With r2SCAN+rVV10, we obtain for AgBaSb2 [P4/nmm] a maximum ρλ over the transport axes of 142 ×10⁻¹⁶ Ω m².
Calculations on Cu2YLaGeSi [P3m1] with r²SCAN (remark: metallic, and in good metals electrons carry most of the heat) yield a bulk modulus divided by modulus of rigidity of 1.60, a P-wave velocity VP of 5.20 km/s, a vt of 3.03 km/s, an average acoustic velocity of 3.36 km/s, a T_Debye of 367 K and a κph,min of 0.84 W/(m·K).
Calculations on C5H9N2O8Sm [C2221] with r2SCAN+rVV10 shifted to the HSE06 gap yield a refractive index along the a axis at 589 nm of 1.60, a RI at 589 nm (along b) of 1.62 and a refractive index at 589 nm for light polarized along c of 1.56.
With r²SCAN, we obtain for TiHfO4 [I41md] an average net Bader charge per Hf atom of 2.74 e, an average net Bader charge per Ti atom of 2.39 e and an average net Bader charge per O atom of -1.28 e.
Calculations on Mg2AgGa3 [Fmmm] with r²SCAN yield an average Bader volume of Mg of 6.6 Å^3, an average Bader volume of Ag of 26.1 Å^3 and an average Bader volume of Ga of 23.2 Å^3.
Calculations on BeTlKBr4 [P21/m] with r²SCAN yield a r2SCAN Eg w/o SOC of 4.73 eV.
With r²SCAN, we obtain for TiWB [Cmcm] a N(EF) including spin-orbit coupling of 0.47 per eV per atom and a spin-orbit-corrected cohesive energy E_coh of 6.75 eV atom⁻¹.
Calculations on Al3Ru4Mn [Pmmm] with r²SCAN yield a site-projected magnetic moment of Mn of 3.23 μ_B.
With r²SCAN, we obtain for CoY2 [C2/m] a plasma frequency ωp of 1.69 eV, an rms band velocity at the Fermi level of 2.17 ×10⁵ m/s, a resistivity–mean free path product (ρλ) of 39.3 ×10⁻¹⁶ Ω m², a lowest plasma frequency ωp of 1.37 eV, a max. plasma freq. of 1.91 eV and a product of bulk resistivity and mean free path (ρ0λ) along the optimal axis of 31.8 ×10⁻¹⁶ Ω m².
Calculations on Rh3Ir [Cmmm] with r²SCAN yield an ε″ (interband, 3 eV) of 16 and an ε″ (interband, 5 eV) of 3.8.
Calculations on BaZrP2O8 [P-3] with r²SCAN yield a Zr quadrupolar coupling magnitude of 21.6 MHz, a highest zero-field quadrupole resonance frequency of the Zr nuclei of 6.47 MHz, an electric field gradient (EFG) Vzz at phosphorus nuclei of -3.12 ×10²¹ V/m² and an asymmetry parameter η of the P EFG tensor of 0.00.
With r2SCAN+U, we obtain for SnVP2O8 [P21/m] a 5s orbital population per Sn atom (occupied states) of 0.7, a centre of gravity of the occupied Sn 5s states with respect to the top of the valence band of -10.84 eV, a 5p orbital population per Sn atom (occupied states) of 0.9, a centre of gravity of the occupied Sn 5p states with respect to the top of the valence band of -8.38 eV, a 3d orbital population per V atom (occupied states) of 3.4 and a centre of gravity of the occupied V 3d states with respect to the top of the valence band of -0.83 eV.
With r²SCAN, we obtain for Sc3Ir2Pt [P4/mmm] a plasma frequency ωp of 5.42 eV, an rms band velocity at the Fermi level of 7.22 ×10⁵ m/s, a resistivity–mean free path product (ρλ) of 13.0 ×10⁻¹⁶ Ω m², a lowest plasma frequency ωp of 4.07 eV, a max. plasma freq. of 7.42 eV and a product of bulk resistivity and mean free path (ρ0λ) along the optimal axis of 7.66 ×10⁻¹⁶ Ω m².
Calculations on RuUB4 [Cmmm] with r²SCAN yield an elastic stiffness constant C44 of 224 GPa, an elastic stiffness constant C55 of 163 GPa and an elastic stiffness constant C66 of 193 GPa.
Calculations on AuY3Ge3 [C2/m] with r²SCAN yield a R(450 nm) of 48 %, a R(550 nm) of 49 %, a R(633 nm) of 46 % and a R(650 nm) of 45 %.
With r²SCAN, we obtain for Ga4Au3NiCa2 [P-4m2] a calculated band gap of 0.00 eV.